Computed values

[r2SCAN] Ru substituting for Si at the coincidence interface of tetragonal WSi2(110) with Si-terminated 3C-SiC(111), most stable site, one solute atom per 0.71 nm², matched at 4:9 surface cells, rotated by 0.2°, SiC strained by -1.7% and -2.5% (remark: an idealized interface, with no sites tried inside the SiC): closest Ru-Si separation at the solute atom = 2.34 Å, closest Ru-W separation at the solute atom = 2.47 Å, Bader charge of the Ru solute = -0.74 e, Hirshfeld magnetic moment of the ruthenium solute = 0.00 Bohr magnetons, Voronoi atomic volume of segregated Ru = 14.8 Å³